First-principles data

| Crystal | Space group | Case | Functional | ΔE$_{sub}$ [eV] |
|---|---|---|---|---|
| Pt$_{2}$TiZrSi$_{2}$ | P$\bar{4}$m2, no. 115 | point defect Ge$_\text{Si}$ (site 2 of 2), 1/8 substitution | BEEF-vdW | 0.06 |